{"formula": "bare Mo(110)", "case": "surface Mo atom (bonded to 10 Mo, and to F and B of the adsorbate; 0.1 Å above the adsorbate-free surface's top heavy atom; one of 3 alike) beside intact adsorbed BF3, coverage 0.89 per nm²", "xc": "r²SCAN on r²SCAN+rVV10 geometries", "initial-state Bader charge of Mo (no core hole) [e]": 0.20, "net Bader charge of the core-ionized molybdenum atom, core-hole charge included [e]": -0.24, "highest minus lowest initial-state Mo 3d5/2 core-level shift (CLS) among like atoms [eV]": 0.15}